DFT results

A (101)-oriented surface of TiAuAl2 (space group #123) was studied in r2SCAN, where its work function equals 4.27 eV. Zr12Au4C9Bi6 (space group P-31m) was studied in r2SCAN, where its formation enthalpy equals -0.68 eV per atom. Within HSE06, BiMg2ScO6 (space group R3) is found to have a volume of 11.6 Å3/atom. Within r2SCAN, Li3Mg6TiTaO12 (space group #22) is found to have a volume of 9.6 Å3/atom. Within r2SCAN, Zn4Ge5P6Te (space group F-43m) is found to have a volume of 21.2 Å3/atom. Within r2SCANh, InTi7NbSi15O48 (space group #1) is found to have a calculated bandgap energy of 4.55 eV. Within the study of a defect (r2SCAN+rVV10, against HSE06's band edges), As_{Se} in Be2TeSe (space group #65) is found to have an E_f(defect) at EF = (EV + EC)/2 for the most favorable chemical potentials of -0.04 eV. Within band alignment in G0W0 (on r2SCAN's bands), a (100)-oriented surface of Ge4TeSe3 (space group #31) (remark: the crystal distorts in a learned potential) is found to have a G₀W₀ ionisation potential (IP) of 5.04 eV, an EA (G0W0) of 4.21 eV, a CBM energy above the H⁺/H₂ redox level at pH 7 (G₀W₀) of -0.18 eV, an OER overpotential χ(O₂) supplied by the G₀W₀ valence band edge at pH 7 of -0.21 eV and a lesser of the water reduction and oxidation margins at pH 7 from G_0W_0 band edges of the most stable face of -0.21 eV. Within r2SCAN, with faces that PET-OMat relaxed and DFT didn't, UReB4 (space group #10) is found to have a nanoparticle formation energy at a size of 5 nm, from slabs relaxed only with a machine-learned interatomic potential of -0.285 eV per atom. Within r2SCAN, Ni3Th9O16 (space group #164) is found to have a bulk modulus K of 188 GPa. Within r2SCAN, tetragonal germanium arsenide is found to have a G-modulus of 43 GPa and a Young's modulus E of 108 GPa. Within r2SCAN, a (101)-oriented surface of TiNi14Si (space group #123) (remark: on the TiNi7 side of (101), N next to Ti, H to Ni and Ti) is found to have an energy barrier for NH3 dissociation from the molecularly adsorbed state (r²SCAN) of 0.81 eV and an ETS(NH3 dissociation, r²SCAN) of -0.5 eV.